Computed values

Formula & Symmetry & System & Method & Theoretical smallest valence-to-conduction band gap at the same k-point [eV] \\
\hline
AlBiO3 & R3m & (0001)-plane biaxial strain: +2.4%, cell clamped out of plane & revPBE & 3.272 \\
Si2CO6 & C2 & [010] axis strained uniaxially by +2.4% & HSE06@PBE & 8.501 \\